First-principles data

TiCrN₂(110) surface (space group P4/mmm), 6.3 Å thick film by DFT-PBE -> density of states within about 0.2 eV of the Fermi level 0.365 states/eV per atom, spin polarisation near the Fermi level 24.23 %, largest spin moment on one atom 2.518 μB